First-principles data

Crystal  Space group  Case  Method  Result
Hf3Se2  I4/mmm  -  rev-vdW-DF2  ρ_calc 10.99 g/cc; ΔE vs. competing phases 39 meV per atom; N(E_F) 0.34 per eV per atom
KIn4  I4/mmm  -  r2SCAN+rVV10  elastic shear modulus 17 GPa; Young's modulus E 44 GPa
V5Te4  C2/m  (20-1) slab  PET-MAD  E_ads(H2, molecular) (MLIP energies and geometries) -0.18 eV
CsAu2Bi2  C2/m  neutral Bi vacancy  r2SCAN+rVV10  ΔM_tot per vacancy 0.00 μ_B